Within r²SCAN+rVV10, a free-standing (001) film of 6 cation layers cut from monoclinic (P21/c) HfO2 (2×1 cell, bare, doped with 1 Ba for Hf and 1 O vacancy per 53 Å² cell, dopants in the second cation layer) (remark: not checked against measurements) is found to have an incorporation energy per Ba dopant from rocksalt BaO, with monoclinic HfO2 as by-product of 0.874 eV per Ba and a change in vacuum-level offset upon doping (face nearer the dopants minus far face) of 0.05 eV.
monolayer SnS in the SnS-type structure (at -2% strain along the zigzag axis with the other axis held, in a form that is relaxed from a start with the two planes slid opposite ways, and the metals close together between the chalcogens, on the polar form's lattice) was studied in r2SCAN (remark: not checked against measurements), where its total energy with respect to the polar structure equals 333.50 meV per 4-atom cell.
Within optB88-vdW//rev-vdW-DF2, the reaction Ru(acac)3* → Ru(CH3C(O)CHC(CH2)O)(acac)2* + H* on Ru(10-15) precovered with 5.9 CO per nm² (1.69 nm² cell, acac: acetylacetonate) (remark: the same calculation in rev-vdW-DF2 missed its lab check on clean surfaces' barriers) is found to have a reaction barrier measured from the adsorbed reactant of 0.02 eV and an ETS(covered) − ETS(clean), both relative to the gas phase of 1.02 eV.
the gas-phase reaction CoCp(CO) + Si(OOH)(OSiH3)3 → CoH(OOSi(OSiH3)3)Cp(CO) (second reactant: a molecular model of a hydroperoxide; surface modeled: silica) was studied in ωB97X-D3(BJ), where its distance in the product between the formerly bonded H and O atoms equals 2.29 Å, its Mayer bond order between the formerly bonded H and O atoms in the product equals 0.02, its new Co–H bond length in the product equals 1.44 Å, its MBO of the newly formed Co–H bond in the product equals 0.85, its new Co–O bond length in the product equals 1.86 Å and its MBO of the newly formed Co–O bond in the product equals 0.69.
Within optB88-vdW//rev-vdW-DF2, the reaction SiH4* + F* → SiH3* + HF* on Si-terminated MnP-type RhSi(011) (axes b < a < c) precovered with 10.1 F per nm² (1.58 nm² cell) (remark: the same calculation in rev-vdW-DF2 missed its lab check on clean surfaces' barriers; the layer has a lower arrangement that the search missed; the barrier may be too high, as the path starts above the reactants' lowest state; the surface itself rearranges; the layer rearranges into a lower form than its reference; may include a further rebuilding of the surface; it binds differently on the clean surface; the clean surface's value is doubtful) is found to have an ETS(covered) − ETS(clean), both relative to the gas phase of 1.65 eV.
H_i defect in amorphous In-Sn-Zn oxide, cation ratio In:Sn:Zn = 1:1:1 (150-atom sample no. 1, Fermi level at the conduction band minimum, against ½H2) was studied in HSE06 (remark: a learned potential made the glass; the activation energy is too high, to judge by measurements on In-Ga-Zn oxides), where its E_f + Em (lowest formation energy, long-range migration barrier), q = +1 equals -0.04 eV.
Within HSE06, substitutional Na on the Al site (NaAl) in sapphire (Al2O3) (charge 0, spin 1, about C1 symmetry, nucleus: O with 4 Al at 1.84 to 2.05 Å, 2.77 Å from the atom with the most spin) is found to have a ¹⁷O principal hyperfine coupling constant (smallest in magnitude) of -0.36 MHz, a ¹⁷O principal hyperfine coupling constant (middle by magnitude) of 0.53 MHz, a ¹⁷O A-tensor eigenvalue of largest magnitude of -5.15 MHz and a core-polarization contribution to the ¹⁷O isotropic hyperfine coupling constant of 1.58 MHz.
A surface O atom (bonded to Ga, and to Si of the adsorbate; 0.3 Å below the adsorbate-free surface's top heavy atom; one of 2 alike) beside the adsorbed product of the step O-H* + O-SiH(NMe2)2* → (O)2SiH(NMe2)* + HNMe2 (earlier: SiH(NMe2)3 binds at O-H and loses NMe2 as HNMe2) on amorphous InGaZnO4 with 6.9 OH per nm² (coverage 0.86 per nm²) was studied in PBEsol ΔSCF on r²SCAN+rVV10 geometries (remark: its lab check passed, but had no case like this; one small patch, and a learned potential made the glass; the surface is metastable, as it has a lower form; the product may have lower forms), where its O 1s binding energy (referenced to the vacuum level of the adsorbate-free surface, calibrated to one measured line) equals 535.60 eV and its O 1s CLS relative to the substrate component equals 0.95 eV.
Co on Sb's site in BiSbTe3 (space group P2/m) (an ordered alloy) was studied in r²SCAN+rVV10 (remark: this charge state isn't settled), where its nearest-neighbour Co–Te distance, charge state 0 equals 2.63 Å, its distance of the Co atom from the lattice site, charge 0 equals 0.29 Å, its nearest-neighbour Co–Te distance, charge state -1 equals 2.72 Å and its distance of the Co atom from the lattice site, charge -1 equals 0.08 Å.
A surface O atom (bonded to 2 H and 2 La; donating an H bond to F, donating an H bond to O; 0.2 Å above the adsorbate-free surface's top heavy atom) beside intact adsorbed MoF6 on La2O3(0001) (hexagonal, hydroxylated, 10.0 OH/nm²) (coverage 0.83 per nm²) was studied in HSE06 ΔSCF on r²SCAN+rVV10 geometries (remark: its lab check passed, but had no case like this; one of several forms of this termination; the surface is metastable, as it has a lower form; a bond of the surface opens; a little less sure, as it converged slowly), where its O 1s binding energy (referenced to the vacuum level of the adsorbate-free surface, calibrated to one measured line) equals 536.45 eV.
Within PBE0-D3(BJ)/SMD//B3LYP-D4, F⁻ attack on a Hf(OH)3-OHf(OH)3 cluster representing HfO2 with Hf–O bond rupture in aqueous medium (6 further explicit waters, etchant at 1 mol/L, a path on which the metal first binds the new group) (remark: this method missed its lab check; the metal has fewer neighbors than in many solids, so may react far more easily than its film; the metal may hold too few waters; ωB97M-V's barriers on metals are below measured ones; forms with a further bridge, which can be much lower, were left out) is found to have a Gibbs energy of activation at 25 °C taken as the largest increase from the reactants or any preceding minimum of 50.7 kJ mol⁻¹ and a log10 k (Eyring, per bond, k in s⁻¹, 25 °C, 1 M etchant) of 3.9.
Within DD-RSH-CAM, Cl on As's site in Al8SbAs7 (space group F-43m) (an ordered alloy, on the 24g site with 4 Al neighbours at a mean 2.47 Å) is found to have a most positive stable charge state of 2 e and a q_min (lowest stable charge state) of 0.00 e.
Within ωB97M-V//r²SCAN+rVV10, the ligand transfer F* + CH3OH → OCH3* + HF, which hands OCH3 to a top Ga atom (originally bonded to 3 F and 2 O) on fluorinated (010)-oriented beta-phase Ga2O3, fluorine areal density 11.6×10¹⁴ cm⁻² (1.37 nm² cell) (remark: not checked against measurements; the surface is metastable, as it has a lower form) is found to have a binding energy of the reactant on the surface before reaction (negative if bound) of -1.76 eV, a reaction energy at infinite separation of both reactants and products of -0.21 eV, a reaction energy before product desorption, relative to the separated reactants of -1.35 eV and an energy to desorb the gaseous product of 1.14 eV.
Within HSE06, P on W's site in free-standing monolayer 2H-WS2 (remark: not checked against measurements) is found to have a formation energy when neutral (from black P and bcc W) of 5.68 eV.
Within r²SCAN with a full core hole, an O atom (neighbours Ga at 1.93 Å (which has 5 O), Zn at 2.00 Å (4 O), In at 2.10 Å (5 O)) in amorphous In-Ga-Zn-O (In:Ga:Zn = 2:1:2) (defect-free, quenched sample 7, 1 eV broadening, energy scale calibrated to ZnO's measured peak) (remark: such values missed their lab check; a learned potential made the glass) is found to have an O K-edge onset energy (σ = 0.25 Mb) of 531.70 eV, an O K-edge XAS intensity-weighted average energy (IWAE, 528–548 eV) of 538.68 eV, a location of the 1st of 3 maxima in the O K-edge absorption cross-section of 534.1 eV, an O K-edge absorption peak energy (2nd of 3 peaks) of 538.1 eV and an O K-edge XAS peak energy E_peak (3rd of 3) of 540.4 eV.
Within DD-RSH-CAM, substitutional K on the Cd site (KCd) in zinc-blende CdTe (space group F-43m, cubic) is found to have a nearest-neighbour K–Te distance, charge state +1 of 3.40 Å, a distance of the K atom from the lattice site, charge +1 of 1.52 Å, a nearest-neighbour K–Te distance, charge state -1 of 3.11 Å and a distance of the K atom from the lattice site, charge -1 of 2.18 Å.
An Au–Cr defect pair (Au_Si–Cr_i) in diamond cubic Si (charge -1, spin 2, about Cs symmetry, nucleus: Si with 4 Si at 2.32 to 2.42 Å and 1 Cr at 2.51 Å, 2.51 Å from the atom with the most spin) was studied in HSE06 (remark: sensitive to the k-mesh), where its net spin within the atom's Voronoi cell equals 0.078 electrons, its integrated s spin density inside the atomic PAW sphere equals -0.005 electrons, its PAW-sphere p spin population of the atom equals 0.009 electrons and its Nd↑ − Nd↓ in the atom's PAW sphere equals 0.011 electrons.
Within r2SCAN, vacancy-mediated migration of Ta in Ni2Si (space group Pnma, orthorhombic) (on Ni's site, paired with a vacancy of Ni, axes b < a < c) (remark: this method missed its lab check) is found to have an activation energy for diffusion with a frozen-in vacancy concentration of 1.50 eV.
the reaction SiH2Cl2* → SiH2Cl* + Cl* on Ru/Si-terminated CsCl-type RuSi(110) precovered with 6.2 CO per nm² (0.97 nm² cell) was studied in r²SCAN+rVV10//rev-vdW-DF2 (remark: the same calculation in rev-vdW-DF2 missed its lab check on clean surfaces' barriers; the surface itself rearranges), where its Ea,rev (from separately adsorbed products) equals 0.97 eV.
Sb2Te3 (space group R-3m) (tetradymite structure, in shear on (0001) along [1-100], other stresses relaxed) was studied in r²SCAN+rVV10, where its relative change in shear-plane spacing at 1.4% shear strain equals 0.0 %, its relative change in shear-plane spacing at 3.5% shear strain equals 0.4 %, its relative change in shear-plane spacing at 4.4% shear strain equals 0.7 %, its relative change in shear-plane spacing at 5.2% shear strain equals 1.0 %, its relative change in shear-plane spacing at 6.1% shear strain equals 1.3 % and its relative change in shear-plane spacing at 7% shear strain equals 1.6 %.
Within PBEsol, ZrO2:Sn (Pca2₁, Sn on 6.25% of cation sites) ((111) film at 0% biaxial strain, one quasi-random Zr30Sn2O64 cell, single domain, axis 1 the long one and 3 along the polarization as counted from fluorite) (remark: not checked against measurements) is found to have an elastic stiffness constant C11 of 331 GPa, an elastic stiffness constant C22 of 367 GPa, an elastic stiffness constant C33 of 355 GPa, an elastic stiffness constant C23 of 119 GPa, an elastic stiffness constant C13 of 94 GPa and an elastic stiffness constant C12 of 130 GPa.
the reaction CH3CH2I* → CH2CH2I* + H* on Mo(110) precovered with 2.3 (Cp) per nm² (1.75 nm² cell) was studied in RPBE//rev-vdW-DF2 (remark: the saddle is mainly another motion than the bond's breaking; further bonds break past the saddle), where its reaction barrier measured from the adsorbed reactant equals 0.28 eV.
the Si-C hydrolysis step in acidic wet etching of low-k OSG (modeled by the Si(CH3)(OH)2-CH3 cluster) with aqueous H3O⁺ (3 further explicit waters, etchant at 1 mol/L, an alternative to the lowest path found, direct path with no adduct) was studied in DLPNO-CCSD(T)/CBS//B3LYP-D4 plus ωB97M-V/SMD solvation (remark: this method missed its lab check; probably too high, as the hydronium must stay beside the bond), where its Gibbs energy of activation at 25 °C taken as the largest increase from the reactants or any preceding minimum equals 184.0 kJ mol⁻¹.
Within harmonic transition-state theory on optB88-vdW//rev-vdW-DF2, the bond-breaking step CH3CH2I* → CH2CH2I* + H* on chlorine-precovered rhodium (111), 6.0 Cl nm⁻² (1.01 nm² cell) (remark: the same calculation in rev-vdW-DF2 missed its lab check on clean surfaces' barriers) is found to have a log10 kf(200 °C) in s⁻¹ of 0.1, a log10 kf(300 °C) in s⁻¹ of 2.1, a log10 kf(400 °C) in s⁻¹ of 3.6 and a log10 of the reverse reaction rate per site in s⁻¹ at unit coverages and 300 °C of 8.7.
Within PBE0-D3(BJ)/SMD//B3LYP-D4, the aqueous reaction Si(CH3)2(OSiH3)(CH=CH2) + H3PO4 → Si(CH3)2(CH=CH2)(OP(O)(OH)2) + SiH3(OH) (undissociated molecules at 1 mol/L in pure water, no explicit solvent) (remark: checked against only a few measurements) is found to have a G(products) − G(reactants) at 25 °C of -0.4 kJ mol⁻¹.
Substitutional Co on the Ti site (CoTi) in anatase O2Ti (net spin 3 μB at charge +2 and 2 μB at charge +1, in a metastable form at charge +1) was studied in HISS (remark: the same atoms are lower as another defect; the spin is unsure; the host also self-traps holes; such values missed their lab check), where its photon energy of vertical emission on hole capture at charge +1, if radiative equals 0.35 eV and its E_abs for hole photoemission to the valence band from q = +2 (vertical) equals 2.08 eV.
An In atom (bonded to 6 O at 2.12 to 2.52 Å) in amorphous In-Ga oxide (In:Ga = 3:1) (defect-free, quenched sample 5) was studied in r2SCAN (remark: such values missed their lab check, which had only other elements; a learned potential made the glass), where its ¹¹⁵In quadrupolar coupling constant C_Q equals 272 MHz and its electric-field-gradient (EFG) asymmetry η equals 0.68.
A B self-interstitial (B_i) in zinc-blende BN (net spin 0 μB at charge +1 and 1 μB at charge 0, in a metastable form at charge +1) was studied in HSE06 + one-dimensional multiphonon theory (remark: the carrier changes its orbital on the way; one vibration describes it poorly; from an extrapolated curve; such values missed their lab check badly, and real capture can be far faster), where its direct multiphonon hole capture cross-section at room temperature, charge state 0 equals 1.7e-19 cm², its direct multiphonon hole capture cross-section at 150 K, charge state 0 equals 2.2e-19 cm², its direct multiphonon hole capture cross-section at 450 K, charge state 0 equals 1.9e-19 cm², its direct multiphonon rate coefficient for hole capture at room temperature into the defect with initial charge q = 0 equals 2e-12 cm³/s and its Ea of the hole-capture cross-section σp(T) around 300 K (initial charge state q = 0) equals 0.00 eV.
the gas-phase formation of TaCl3F2 and HF from TaCl2F3 and HCl by protonolysis was studied in transition-state theory with Eckart tunneling on r²SCAN-D4//ωB97X-D3(BJ) (remark: the same calculation in ωB97M-V missed its lab check on rates), where its log10 rate constant (cm3 molecule-1 s-1, 100 °C, high-P limit) equals -15.5, its log10 rate constant (cm3 molecule-1 s-1, 200 °C, high-P limit) equals -15.0, its log10 rate constant (cm3 molecule-1 s-1, 300 °C, high-P limit) equals -14.7 and its log10 rate constant (cm3 molecule-1 s-1, 400 °C, high-P limit) equals -14.5.
Within HSE06 on r²SCAN+rVV10 geometries, orthorhombic antipolar Hf0.25Zr0.75O2 (space group No. 61, Pbca) containing magnesium on 6.25% of its cation sites and charge-balancing oxygen vacancies on 3.12% of its O sites (stress-free, one quasi-random Zr23Hf7Mg2O62 cell) (remark: not checked against measurements) is found to have an energy relative to the polar orthorhombic Pca2_1 phase of -4.7 meV per formula unit.
Within ωB97M-V/C-PCM//B3LYP-D4, the aqueous reaction in which the HO2⁻ anion oxidizes the silicon–tin bond of the SiGeSn model cluster SiF3-SnH3 (3 further explicit waters, etchant at 1 mol/L, multistep oxidation) (remark: this method missed its lab check; the change with temperature is unreliable) is found to have a log10 k (Eyring, per bond, k in s⁻¹, 80 °C, 1 M etchant) of 6.5.
Within r2SCAN, vacancy-mediated migration of Cd in NTi (space group Fm-3m, cubic) (on N's site, paired with a vacancy of N) (remark: not checked against measurements) is found to have a vacancy–solute binding energy, positive for attraction of 0.11 eV.